crystal & system & theory & remark & result \\
\hline
SiMe3Cl adsorbed on Si(111), with one H on each top Si atom & 0.87 intact molecules per nm² & RPA+rSE@PBEsol//r²SCAN+rVV10 & not checked against measurements & adsorption energy (negative if bound) -0.27 eV \\
decomposition of surface-bound SiOH to surface-bound OH and silicon adatom on Mo(321) & - & optB88-vdW//rev-vdW-DF2 & the same calculation in rev-vdW-DF2 missed its lab check & activation barrier from the adsorbed reactant 0.11 eV \\
dissociative electron attachment to gas-phase InOBr yielding Br⁻ and InO & - & PBE0-D3(BJ)//ωB97X-D3(BJ) & not checked against measurements & thermochemical threshold energy at 0 K -0.58 eV \\
reactant complex of the gas-phase abstraction Ru(cymene)(tmm) + H → Ru(cyclo[C(C(CH3)2)CHCHC(CH3)CHCH])(tmm) + H2 & doublet; cymene: p-cymene, tmm: trimethylenemethane & PBE0-D3(BJ)//ωB97X-D3(BJ) & not checked against measurements & enthalpy at 298 K relative to the separated reactants 0.4 kJ/mol \\
NH$_2$-terminated α-cristobalite SiO$_2$(101) (4.9 NH$_2$/nm²) & band of the symmetric N-H stretch of weakly hydrogen-bonded NH2 bonded to Si (the higher in wavenumber of 2 such; 3 modes per cell) at the reacting site before the step N-H* + HfCl4 → N-HfCl3* + HCl, cell covering 1.6 square nanometres & r²SCAN+rVV10 & such values missed their lab check in r2SCAN+rVV10; one of several forms of this termination; rough for a hydrogen-bonded group & anharmonic wavenumber (Morse estimate) 3296 cm-1 \\
BN adsorbed on Si-terminated CoSi2(111) & - & RPBE//rev-vdW-DF2 & the same calculation in rev-vdW-DF2 missed its lab check & formation energy (against BH3(g), NH3(g) and H2(g)) 0.11 eV \\
clean Ge(100)-p(2×2) with buckled dimers & reaction BCl3 → BCl2* + Cl*, 1.28 nm² slab cell, gas phase at 10 Pa & transition-state theory on rev-vdW-DF2//r²SCAN+rVV10 & this method missed its lab check on sticking probabilities; a by-product's leaving isn't counted; a lower path may exist; no saddle was found; the adsorbed molecule has a nearly broken bond; the product can fall back, so it assumes a further step that takes 1 s & log10 of the net rate per site in s⁻¹, ignoring competing reactions (150 °C) -0.3; log10 of the net rate per site in s⁻¹, ignoring competing reactions (250 °C) -2.5; log10 of the net rate per site in s⁻¹, ignoring competing reactions (350 °C) -3.9; log10 of the net rate per site in s⁻¹, ignoring competing reactions (450 °C) -5.0 \\
a-HfO$_2$ with a surface OH coverage of 6.7 per nm² & reaction O-H* + ZrCp(NMe2)3 → O-Zr(C5H5)(NMe2)2* + HNMe2 (ZrCp(NMe2)3 = (cyclopentadienyl)tris(dimethylamido)zirconium), cell footprint 1.19 nm² & ωB97M-V//r²SCAN+rVV10 & not checked against measurements; one patch of a glass that a learned potential made & reaction energy (from the separated reactants to the adsorbed products) -1.61 eV; reaction energy (from the separated reactants to the separated products) -1.19 eV; reaction energy (from the separated reactants to the separated products, with the surface annealed) -1.28 eV; desorption energy of the gaseous product 0.42 eV \\